First-principles data

* orthorhombic Hg6Zn5CdSe4Te8 (space group Fmm2, No. 42): PBEsol excess enthalpy over a mechanical mixture of Pmm2 Hg3Zn3Se2Te4 and Pmm2 Hg3Cd3Se2Te4 2.277 meV per atom
* Hg6Zn3Cd3Se4Te8 (space group C2): SOGGA (remark: doubtful: it includes the strain energy of another functional's geometry) excess enthalpy over a mechanical mixture of Pmm2 Hg3Zn3Se2Te4 and Pmm2 Hg3Cd3Se2Te4 -1.916 meV per atom